First-principles data

Crystal & System & Method & Remark & Binding energy E$_{b}$ of the carbon 1s level with respect to the vacuum level of the surface without adsorbates (calibrated to one measured line) [eV] \\
\hline
amorphous SiO2 with 4.1 Si-CH3 per nm² & C atom (in a molecule with no bond to the surface; bonded to 3 H and C; one of 4 alike) of intact adsorbed Zr(NEtMe)4, coverage 0.69 per nm² & PBEsol ΔSCF on r²SCAN+rVV10 geometries & its lab check passed, but had no case like this; one small patch, and a learned potential made the glass & 289.23 \\